First-principles data

GePbCSn (11-20) surface (space group R3m), 8.1 Å slab by GGA-PBEsol -> VBM depth below vacuum 4.26 eV
Sc2Te3 (space group R-3m), sheet, 3 layers by r2SCAN+rVV10 -> VBM depth below vacuum 5.49 eV
GeSe2 (110) surface (space group I-42d), 15.0 Å slab by HSE06 hybrid DFT -> VBM depth below vacuum 6.81 eV
Ti2SnGeO8 (001) surface (space group Immm), 9.8 Å slab by r2SCAN meta-GGA -> VBM depth below vacuum 7.44 eV
H2CdO2, sheet by HSE06 hybrid DFT -> VBM depth below vacuum 5.36 eV
SnGeSe2 (space group Pmc21), sheet, 1 layer by rev-vdW-DF2 (remark: doubtful) -> VBM depth below vacuum 4.89 eV
zinc-blende Si0.5Ge0.5 (110) surface (space group F-43m), H-passivated thin film, t = 9.8 Å by GGA-PBEsol -> VBM depth below vacuum 4.47 eV
NaC (110) surface (space group I41/acd), 7.1 Å slab by LAK -> VBM depth below vacuum 5.23 eV
ordered Hf0.5Zr0.5O2 (001) surface (space group P21/c), 5.4 Å slab by GGA-PBEsol -> VBM depth below vacuum 6.87 eV
Cs3RbBr2I2 (space group R-3m), (10-10) surface, 4.5 Å film by GGA-PBE -> VBM depth below vacuum 2.93 eV
zinc-blende CdS (110) surface (space group F-43m), 10.4 Å slab by PW91 -> VBM depth below vacuum 5.99 eV; vs observed: CdS (phase not stated): ionisation energy 6.7 eV (single crystal, (110) face, 1x1 surface)
LT-TiPtGe (110) surface, 10.6 Å slab by PBE+rVV10L -> VBM depth below vacuum 4.38 eV
Mg2CdHg2S5 (100) surface (space group I-4m2), 4.1 Å slab by DFT-LDA (remark: doubtful: the cells may differ in a second way, such as a distortion that only some of them made, so their differences needn't come from the stated change) -> VBM depth below vacuum 5.77 eV
rock-salt AgCl (space group Fm-3m), (001) surface, 16.3 Å film by r2SCAN meta-GGA -> VBM depth below vacuum 5.69 eV; vs observed: AgCl (Fm-3m): ionisation energy 7.55 eV (UPS)
CsLaCdN2 (100) surface (space group Cmc21), 7.4 Å slab by GGA-PBEsol -> VBM depth below vacuum 2.56 eV
zircon (ZrSiO4), (110) slab, 4.7 Å slab by PBE0@PBE -> VBM depth below vacuum 9.39 eV
SnPt2S2Te2Se2, two-dimensional (2D) nanosheet by LAK -> VBM depth below vacuum 5.85 eV
GeSi5 (100) surface (space group Imm2), H-passivated thin film, t = 5.8 Å by GGA-PBEsol -> VBM depth below vacuum 4.78 eV
zinc-blende AlSb (110) surface, 6.5 Å slab by r2SCAN meta-GGA -> VBM depth below vacuum 5.16 eV; vs observed: ionisation energy 5.22 eV (single crystal, (110) face, 2e+17 carriers per cm³, 300 K, p-type, photoemission threshold)
α-MoTe2, two-dimensional (2D) nanosheet, 1L by GGA-PBEsol -> VBM depth below vacuum 4.94 eV; vs observed: MoTe2 (P63/mmc): ionisation energy 4.9 eV ((0001) face, photoemission)
MoSSe (space group Pm), two-dimensional (2D) nanosheet, 2 layers thick by HSE06@PBE (remark: doubtful) -> VBM depth below vacuum 5.42 eV
HfO2, (001) film, about 10 Å thick by DFT-LDA -> VBM depth below vacuum 6.23 eV
HfSiO4 (010) surface (space group Cmmm), 16.3 Å slab by MS2 -> VBM depth below vacuum 7.22 eV
ordered Sn0.25Si0.75 (11-20) surface (space group P3m1), H-passivated thin film, t = 8.1 Å by HSE06 hybrid DFT -> VBM depth below vacuum 5.14 eV
SrSnN2 (100) surface (space group P4/nmm), 8.0 Å slab by HSE03 -> VBM depth below vacuum 4.21 eV
ordered NaBr0.5Cl0.5 (110) surface (space group P4/mmm), 14.4 Å slab by PBE+D3 -> VBM depth below vacuum 6.69 eV
ordered GaTe0.25Se0.75 (space group Cm), two-dimensional (2D) nanosheet, 2 layers thick by PBE0@PBE -> VBM depth below vacuum 5.91 eV
GeSb2SeTe3 (space group Cm), two-dimensional (2D) nanosheet, 2 layers thick by r2SCAN+rVV10 (remark: doubtful) -> VBM depth below vacuum 4.56 eV
Ga2Al2N3P (11-20) surface (space group P3m1), 8.3 Å slab by GGA-PBE -> VBM depth below vacuum 4.66 eV
diamond cubic Si (001) surface (space group Fd-3m), H-passivated thin film, t = 12.3 Å by GGA-PBE -> VBM depth below vacuum 4.99 eV
TlI, thin film exposing the (110) face, around 15 Å in thickness by r2SCAN meta-GGA -> VBM depth below vacuum 5.56 eV
Mg2Si (space group Fm-3m), (111) surface, 18.3 Å film by HSE06@PBE -> VBM depth below vacuum 3.50 eV